A neutral vacancy on the vanadium sublattice (v_V) (site 2 of 5) in intermetallic V12MnAl3 (Pmmm, no. 47) (32-atom cell, from the pure elements) was studied in r2SCAN+rVV10, where its formation energy E_f equals 2.46 eV.